Relaxed structures from a DFT study of Cd on Si's site at the 90° Shockley partial in Si (Fd-3m)

They can include metastable forms and reference structures, such as a clean host or a free molecule. Learned potentials proposed many of the starting structures, and made any amorphous part.

The defect in the dipole's cell (CdSi575, charge -1, net moment 1 μB), relaxed in r2SCAN:
576
Lattice="18.8433 -18.9121 -0.0004 21.0148 18.9121 -0.0003 0 0 15.3992" pbc="T T T"
Si 16.459 -12.987 0.029
Si 23.083 -12.994 0.041
Si 18.673 -12.201 0.029
Si 25.256 -12.162 0.039
Si 11.932 -9.845 0.021
Si 7.474 -6.65 0.042
Si 9.706 -5.783 0.04
Si 30.728 3.388 0.037
Si 30.721 5.803 0.031
Si 32.951 6.669 0.032
Si 26.255 9.065 0.005
Si 28.495 9.865 0.025
Si 15.165 12.168 0.012
Si 21.753 12.211 0.023
Si 17.339 13 0.019
Si 23.967 13.002 0.037
Si 21.004 -16.152 0.08
Si 16.555 -15.347 0.059
Si 9.695 -3.369 0.062
Si 31.815 -2.937 0.052
Si 5.066 -2.747 0.092
Si 37.947 -0.392 0.123
Si 2.478 0.403 0.146
Si 35.692 0.403 0.143
Si 35.359 2.763 0.062
Si 8.647 2.896 0.127
Si 4.338 3.566 0.09
Si 17.24 15.352 0.056
Si 23.869 15.361 0.07
Si 19.417 16.161 0.066
Si 4.735 -0.392 0.234
Si 31.416 -0.651 0.337
Si 9.088 0.618 0.529
Si 29.269 -0.648 1.364
Si 11.357 0.626 1.426
Si 15.745 -0.397 1.705
Si 26.453 -3.572 1.841
Si 13.151 -3.471 1.825
Si 19.916 -3.539 1.849
Si 28.674 -2.883 1.777
Si 15.452 -2.742 1.828
Si 22.488 -0.389 1.819
Si 18.006 0.393 1.781
Si 24.794 0.361 1.849
Si 18.291 2.742 1.83
Si 11.776 2.907 1.787
Si 13.991 3.592 1.81
Si 14.055 5.93 1.849
Si 15.326 -12.202 1.949
Si 15.301 -9.831 1.921
Si 21.952 -9.843 1.921
Si 28.52 -9.796 1.877
Si 17.532 -9.051 1.915
Si 10.819 -9.015 1.948
Si 24.148 -9.035 1.915
Si 30.729 -6.773 1.884
Si 17.567 -6.688 1.88
Si 24.175 -6.691 1.883
Si 32.916 -5.985 1.947
Si 19.8 -5.899 1.88
Si 26.381 -5.911 1.862
Si 13.088 -5.849 1.876
Si 22.156 -2.736 1.856
Si 25.028 2.724 1.88
Si 20.529 3.546 1.852
Si 27.329 3.476 1.909
Si 20.636 5.907 1.878
Si 27.35 5.858 1.896
Si 29.606 6.645 1.949
Si 16.262 6.697 1.866
Si 22.869 6.698 1.894
Si 9.686 6.8 1.867
Si 16.284 9.04 1.896
Si 29.614 9.045 1.947
Si 22.9 9.063 1.919
Si 11.902 9.819 1.88
Si 18.48 9.849 1.909
Si 25.13 9.854 1.932
Si 18.443 12.203 1.937
Si 17.698 -16.137 1.991
Si 19.894 -15.346 1.999
Si 13.101 -13.003 1.96
Si 19.79 -12.991 1.96
Si 21.987 -12.197 1.96
Si 10.829 -6.613 1.952
Si 6.317 -5.882 1.972
Si 32.86 -3.655 1.992
Si 6.243 -3.511 2.007
Si 34.99 -2.757 1.989
Si 8.464 -2.647 2.022
Si 39.045 0.416 2.032
Si 31.962 2.683 1.984
Si 5.436 2.769 2.027
Si 34.184 3.534 1.977
Si 7.566 3.66 2.038
Si 7.508 5.992 1.971
Si 25.104 12.224 1.959
Si 20.64 13.001 1.951
Si 20.538 15.357 1.983
Si 22.733 16.153 2
Si 1.426 -0.397 2.066
Si 34.663 -0.402 2.1
Si 32.393 0.333 2.199
Si 5.797 0.421 2.191
Si 8.079 -0.311 2.384
Si 12.373 -0.305 3.422
Cd 28.452 0.259 3.626
Si 14.667 0.403 3.601
Si 12.025 -2.646 3.741
Si 19.099 -0.399 3.705
Si 21.361 0.401 3.722
Si 15 2.746 3.726
Si 10.773 3.756 3.737
Si 18.641 -9.843 3.846
Si 25.229 -9.821 3.847
Si 20.854 -9.055 3.842
Si 14.186 -9.025 3.842
Si 27.424 -9.039 3.805
Si 14.21 -6.651 3.806
Si 20.885 -6.701 3.809
Si 27.425 -6.716 3.797
Si 29.633 -6.007 3.799
Si 16.463 -5.893 3.799
Si 23.097 -5.906 3.808
Si 29.622 -3.689 3.776
Si 23.208 -3.561 3.781
Si 16.561 -3.534 3.759
Si 25.419 -2.769 3.775
Si 18.823 -2.749 3.765
Si 25.898 -0.488 3.758
Si 21.626 2.754 3.77
Si 28.515 2.775 3.845
Si 17.223 3.537 3.755
Si 23.891 3.538 3.782
Si 17.327 5.894 3.789
Si 23.982 5.904 3.811
Si 10.78 6.06 3.778
Si 12.999 6.737 3.778
Si 19.542 6.697 3.804
Si 26.234 6.679 3.823
Si 13.002 9.057 3.798
Si 19.573 9.056 3.832
Si 15.203 9.822 3.825
Si 21.787 9.851 3.846
Si 21.006 -16.15 3.935
Si 16.562 -15.341 3.911
Si 16.463 -12.982 3.88
Si 23.085 -12.991 3.892
Si 18.676 -12.2 3.88
Si 25.257 -12.156 3.89
Si 11.953 -9.812 3.872
Si 7.475 -6.65 3.892
Si 9.706 -5.783 3.89
Si 9.695 -3.368 3.912
Si 31.76 -2.851 3.906
Si 5.065 -2.746 3.945
Si 35.369 2.772 3.91
Si 30.783 3.492 3.889
Si 4.339 3.569 3.943
Si 30.771 5.87 3.879
Si 32.985 6.718 3.882
Si 26.257 9.06 3.851
Si 28.496 9.865 3.873
Si 15.175 12.152 3.855
Si 21.753 12.211 3.875
Si 17.346 12.994 3.865
Si 23.967 13.003 3.888
Si 17.253 15.346 3.898
Si 23.868 15.362 3.923
Si 19.428 16.16 3.911
Si 38.002 -0.388 3.96
Si 2.476 0.404 4.015
Si 35.778 0.425 3.965
Si 8.646 2.896 3.976
Si 31.299 -0.547 4.126
Si 4.734 -0.391 4.095
Si 9.087 0.618 4.378
Si 11.357 0.626 5.275
Si 15.748 -0.397 5.548
Si 18.011 0.392 5.617
Si 24.696 0.378 5.592
Si 11.776 2.907 5.636
Si 28.521 -9.798 5.724
Si 30.731 -6.78 5.719
Si 17.564 -6.688 5.73
Si 24.175 -6.69 5.74
Si 19.797 -5.9 5.728
Si 26.383 -5.912 5.73
Si 13.088 -5.849 5.727
Si 26.449 -3.569 5.716
Si 13.151 -3.47 5.675
Si 19.908 -3.541 5.696
Si 15.453 -2.741 5.676
Si 22.144 -2.738 5.694
Si 22.428 -0.386 5.651
Si 18.292 2.741 5.675
Si 25.004 2.737 5.694
Si 20.53 3.545 5.692
Si 27.294 3.536 5.707
Si 13.992 3.591 5.658
Si 14.055 5.929 5.697
Si 20.637 5.906 5.724
Si 16.261 6.699 5.718
Si 22.87 6.698 5.736
Si 9.687 6.798 5.715
Si 11.903 9.813 5.719
Si 17.692 -16.141 5.847
Si 13.106 -12.997 5.809
Si 19.787 -12.993 5.813
Si 15.329 -12.199 5.803
Si 21.985 -12.198 5.812
Si 15.302 -9.829 5.772
Si 21.951 -9.844 5.773
Si 17.532 -9.051 5.766
Si 10.819 -9.013 5.799
Si 24.148 -9.035 5.77
Si 10.829 -6.612 5.805
Si 32.919 -5.989 5.771
Si 6.318 -5.883 5.823
Si 32.861 -3.661 5.795
Si 28.68 -2.894 5.761
Si 34.993 -2.764 5.817
Si 31.981 2.694 5.817
Si 34.197 3.543 5.834
Si 27.335 5.898 5.765
Si 7.509 5.991 5.82
Si 29.601 6.653 5.792
Si 16.282 9.043 5.75
Si 22.901 9.062 5.766
Si 29.613 9.05 5.801
Si 18.478 9.851 5.76
Si 25.131 9.852 5.779
Si 18.44 12.206 5.791
Si 25.105 12.222 5.808
Si 20.637 13.003 5.804
Si 20.532 15.359 5.838
Si 19.89 -15.35 5.852
Si 6.244 -3.511 5.858
Si 8.465 -2.647 5.873
Si 1.407 -0.398 5.936
Si 34.727 -0.403 5.871
Si 32.497 0.352 5.909
Si 39.013 0.409 5.914
Si 5.438 2.768 5.879
Si 7.567 3.659 5.889
Si 22.729 16.154 5.854
Si 5.803 0.421 6.045
Si 29.423 -0.678 6.071
Si 8.083 -0.311 6.236
Si 12.377 -0.304 7.271
Si 14.672 0.402 7.448
Si 27.918 0.37 7.522
Si 16.453 -5.903 7.649
Si 16.553 -3.54 7.608
Si 23.195 -3.535 7.63
Si 18.814 -2.753 7.614
Si 25.413 -2.744 7.629
Si 12.027 -2.645 7.591
Si 19.077 -0.401 7.555
Si 25.671 -0.392 7.565
Si 21.329 0.405 7.567
Si 15.002 2.744 7.574
Si 28.368 2.702 7.645
Si 21.616 2.757 7.616
Si 17.225 3.533 7.602
Si 23.883 3.541 7.616
Si 10.775 3.756 7.587
Si 17.329 5.89 7.637
Si 10.781 6.06 7.627
Si 13.001 6.736 7.625
Si 13.002 9.056 7.643
Si 16.455 -12.991 7.733
Si 23.082 -12.996 7.742
Si 18.67 -12.205 7.732
Si 25.254 -12.166 7.74
Si 11.93 -9.846 7.721
Si 18.638 -9.845 7.696
Si 25.223 -9.834 7.698
Si 20.853 -9.052 7.693
Si 27.42 -9.063 7.656
Si 14.169 -9.048 7.692
Si 14.199 -6.667 7.657
Si 20.883 -6.694 7.659
Si 27.42 -6.747 7.651
Si 7.475 -6.648 7.745
Si 29.647 -6.105 7.667
Si 23.096 -5.891 7.658
Si 9.706 -5.782 7.741
Si 29.665 -3.814 7.661
Si 31.795 -2.934 7.73
Si 31.305 -0.651 7.67
Si 30.715 3.385 7.719
Si 30.714 5.803 7.717
Si 23.976 5.909 7.659
Si 19.544 6.695 7.651
Si 26.221 6.706 7.683
Si 32.947 6.666 7.729
Si 19.574 9.054 7.681
Si 26.25 9.078 7.71
Si 15.197 9.837 7.675
Si 21.788 9.849 7.694
Si 28.495 9.868 7.727
Si 15.161 12.174 7.706
Si 21.754 12.21 7.724
Si 17.337 13 7.717
Si 23.968 13.001 7.737
Si 17.232 15.353 7.749
Si 21.004 -16.154 7.785
Si 16.55 -15.352 7.766
Si 9.696 -3.368 7.763
Si 5.066 -2.747 7.795
Si 37.923 -0.395 7.837
Si 35.352 2.756 7.767
Si 8.649 2.895 7.826
Si 4.338 3.564 7.793
Si 23.869 15.36 7.773
Si 19.41 16.16 7.765
Si 4.736 -0.392 7.945
Si 2.479 0.402 7.868
Si 35.652 0.393 7.858
Si 9.092 0.617 8.228
Si 11.362 0.626 9.126
Si 28.854 -0.583 9.408
Si 15.745 -0.397 9.402
Si 13.15 -3.473 9.525
Si 19.894 -3.546 9.547
Si 28.643 -2.907 9.542
Si 15.45 -2.743 9.527
Si 22.369 -0.386 9.507
Si 18.006 0.392 9.475
Si 24.609 0.415 9.491
Si 18.29 2.741 9.527
Si 11.779 2.907 9.486
Si 20.528 3.546 9.544
Si 13.996 3.589 9.507
Si 14.058 5.926 9.544
Si 15.287 -9.849 9.621
Si 21.945 -9.85 9.622
Si 28.521 -9.809 9.577
Si 17.52 -9.063 9.615
Si 10.813 -9.024 9.648
Si 24.14 -9.045 9.618
Si 30.744 -6.825 9.588
Si 17.555 -6.698 9.58
Si 24.158 -6.702 9.586
Si 32.907 -5.979 9.638
Si 13.085 -5.854 9.577
Si 19.788 -5.906 9.579
Si 26.363 -5.936 9.571
Si 26.425 -3.598 9.552
Si 22.127 -2.74 9.55
Si 24.956 2.759 9.558
Si 27.253 3.509 9.574
Si 20.634 5.906 9.576
Si 27.328 5.884 9.603
Si 29.595 6.629 9.644
Si 16.264 6.696 9.564
Si 22.867 6.697 9.587
Si 9.687 6.789 9.566
Si 16.284 9.041 9.593
Si 29.609 9.035 9.649
Si 22.899 9.062 9.617
Si 11.911 9.778 9.58
Si 18.479 9.85 9.608
Si 25.126 9.861 9.636
Si 18.439 12.205 9.637
Si 17.69 -16.145 9.695
Si 19.887 -15.353 9.702
Si 13.072 -13.036 9.658
Si 19.784 -12.997 9.662
Si 15.304 -12.223 9.65
Si 21.982 -12.204 9.661
Si 10.827 -6.619 9.653
Si 6.317 -5.882 9.674
Si 32.848 -3.641 9.683
Si 6.244 -3.511 9.709
Si 34.976 -2.755 9.678
Si 8.466 -2.647 9.723
Si 34.467 -0.428 9.743
Si 31.9 2.64 9.663
Si 5.437 2.766 9.728
Si 34.144 3.494 9.677
Si 7.567 3.655 9.739
Si 7.508 5.986 9.671
Si 25.102 12.228 9.662
Si 20.637 13 9.651
Si 20.53 15.356 9.683
Si 22.727 16.151 9.701
Si 1.4 -0.402 9.779
Si 32.056 0.25 9.786
Si 39.003 0.406 9.753
Si 5.805 0.42 9.895
Si 8.085 -0.311 10.086
Si 12.379 -0.305 11.123
Si 27.874 0.339 11.302
Si 14.674 0.403 11.304
Si 12.027 -2.646 11.441
Si 19.072 -0.402 11.415
Si 25.634 -0.399 11.413
Si 21.32 0.408 11.442
Si 15.003 2.747 11.428
Si 10.775 3.753 11.437
Si 18.634 -9.849 11.545
Si 25.224 -9.833 11.546
Si 14.165 -9.053 11.542
Si 20.848 -9.056 11.542
Si 27.42 -9.062 11.504
Si 14.196 -6.671 11.506
Si 20.878 -6.698 11.509
Si 27.419 -6.744 11.495
Si 29.639 -6.077 11.49
Si 16.451 -5.906 11.5
Si 23.091 -5.897 11.507
Si 29.64 -3.774 11.473
Si 16.55 -3.542 11.46
Si 23.19 -3.541 11.478
Si 18.811 -2.754 11.469
Si 25.409 -2.754 11.47
Si 28.354 2.67 11.496
Si 21.606 2.759 11.475
Si 17.227 3.535 11.456
Si 23.865 3.552 11.491
Si 17.328 5.893 11.489
Si 23.97 5.914 11.516
Si 10.783 6.056 11.478
Si 13.006 6.72 11.478
Si 19.543 6.694 11.505
Si 26.222 6.69 11.532
Si 13.012 9.034 11.499
Si 19.571 9.054 11.533
Si 15.203 9.824 11.52
Si 21.787 9.846 11.547
Si 15.171 12.157 11.548
Si 21.005 -16.154 11.633
Si 16.538 -15.358 11.608
Si 16.447 -12.997 11.579
Si 23.082 -12.996 11.592
Si 18.664 -12.209 11.579
Si 25.255 -12.165 11.589
Si 11.926 -9.854 11.571
Si 7.475 -6.653 11.592
Si 9.706 -5.785 11.59
Si 9.697 -3.37 11.612
Si 31.762 -2.892 11.624
Si 5.063 -2.747 11.644
Si 35.336 2.749 11.606
Si 30.704 3.365 11.586
Si 4.338 3.564 11.642
Si 30.707 5.788 11.579
Si 32.94 6.656 11.581
Si 26.252 9.068 11.556
Si 28.494 9.861 11.575
Si 21.751 12.208 11.575
Si 17.339 13.001 11.564
Si 23.964 13.004 11.589
Si 17.24 15.356 11.597
Si 23.865 15.361 11.622
Si 19.414 16.161 11.609
Si 37.889 -0.399 11.652
Si 2.475 0.401 11.71
Si 35.6 0.382 11.656
Si 8.649 2.894 11.676
Si 4.734 -0.393 11.792
Si 31.231 -0.617 11.913
Si 9.094 0.617 12.078
Si 29.03 -0.623 13.029
Si 11.361 0.627 12.976
Si 15.748 -0.398 13.258
Si 18.011 0.391 13.338
Si 11.778 2.908 13.338
Si 28.522 -9.806 13.424
Si 30.745 -6.814 13.412
Si 17.559 -6.694 13.43
Si 24.163 -6.7 13.435
Si 13.085 -5.854 13.426
Si 19.791 -5.904 13.43
Si 26.368 -5.933 13.417
Si 26.43 -3.596 13.396
Si 13.15 -3.474 13.375
Si 19.899 -3.544 13.398
Si 28.646 -2.913 13.374
Si 15.451 -2.743 13.379
Si 22.133 -2.739 13.403
Si 22.388 -0.387 13.372
Si 24.636 0.409 13.369
Si 18.293 2.741 13.383
Si 24.966 2.754 13.415
Si 20.531 3.544 13.409
Si 27.263 3.499 13.434
Si 13.994 3.59 13.362
Si 14.057 5.928 13.404
Si 20.636 5.904 13.43
Si 16.262 6.7 13.418
Si 22.87 6.694 13.45
Si 9.688 6.792 13.415
Si 16.281 9.045 13.448
Si 11.91 9.787 13.416
Si 17.685 -16.145 13.538
Si 19.884 -15.354 13.547
Si 13.088 -13.018 13.509
Si 19.783 -12.998 13.509
Si 15.315 -12.211 13.5
Si 21.981 -12.203 13.509
Si 15.293 -9.84 13.471
Si 21.946 -9.849 13.471
Si 17.525 -9.057 13.465
Si 10.814 -9.024 13.498
Si 24.142 -9.044 13.466
Si 10.828 -6.619 13.503
Si 32.922 -6.002 13.476
Si 6.317 -5.883 13.521
Si 32.872 -3.676 13.516
Si 34.991 -2.765 13.53
Si 31.949 2.661 13.534
Si 34.172 3.521 13.528
Si 27.331 5.876 13.454
Si 7.509 5.987 13.52
Si 29.594 6.631 13.499
Si 29.609 9.036 13.499
Si 22.9 9.059 13.471
Si 18.477 9.852 13.46
Si 25.129 9.854 13.484
Si 18.437 12.208 13.488
Si 25.104 12.223 13.509
Si 20.635 13.003 13.501
Si 20.528 15.36 13.533
Si 6.244 -3.512 13.556
Si 8.466 -2.648 13.571
Si 1.388 -0.4 13.614
Si 34.61 -0.416 13.639
Si 38.983 0.403 13.579
Si 5.438 2.767 13.577
Si 7.567 3.657 13.588
Si 22.725 16.154 13.55
Si 32.333 0.309 13.746
Si 5.808 0.421 13.74
Si 8.086 -0.311 13.933
Si 12.374 -0.305 14.973
Si 28.089 0.306 15.035
Si 25.786 -0.396 15.236
Si 14.668 0.402 15.154
Si 27.429 -6.736 15.342
Si 29.655 -6.079 15.324
Si 29.672 -3.782 15.3
Si 16.556 -3.539 15.311
Si 23.209 -3.53 15.327
Si 18.819 -2.752 15.322
Si 25.431 -2.739 15.313
Si 12.025 -2.646 15.291
Si 19.093 -0.401 15.275
Si 21.354 0.4 15.313
Si 15.001 2.744 15.279
Si 28.402 2.656 15.336
Si 21.625 2.753 15.334
Si 17.223 3.535 15.306
Si 10.774 3.757 15.288
Si 17.328 5.892 15.338
Si 10.781 6.062 15.33
Si 12.999 6.74 15.331
Si 18.642 -9.841 15.394
Si 25.227 -9.83 15.395
Si 27.423 -9.054 15.352
Si 14.171 -9.045 15.392
Si 20.856 -9.049 15.391
Si 14.2 -6.665 15.356
Si 20.889 -6.691 15.358
Si 16.455 -5.902 15.35
Si 23.103 -5.887 15.356
Si 23.895 3.532 15.364
Si 23.981 5.901 15.373
Si 19.542 6.696 15.355
Si 26.23 6.687 15.385
Si 13 9.062 15.354
Si 19.573 9.055 15.381
Si 15.199 9.833 15.378
Si 21.787 9.85 15.396
